Within DFT (r2SCAN), an O atom (bonded to 1 In, 1 Ga and 1 Zn; 2.46 Å from the defect) at an O vacancy holding two H (charge +2; as one H on metal and a hydroxyl; the missing O was bonded to 1 In, 1 Ga and 1 Zn; nearest metals In at 2.0 Å, Ga at 2.0 Å, Zn at 2.5 Å, Zn at 2.9 Å and Ga at 2.9 Å) in amorphous InGaZnO4 quenched at 3 K/ps (remark: not checked against measurements; a learned potential made the glass; without the cell's charged background, about 0.2 eV higher per unit of positive charge; with the core hole its sign may differ) is found to have an initial-state O 1s core-level shift (CLS) from the mean O binding energy in the defect-free film of 0.00 eV and an O 1s binding energy shift without final-state effects, relative to the same atom in the absence of the defect of 0.04 eV.